First-principles data

When baria (BaO) (No. 129) is calculated with DFT (PBE), the heat of formation is -2.45 eV per atom. In experiments on BaO (NaCl type, Fm-3m), the formation enthalpy is -553.5 kJ/mol (298 K).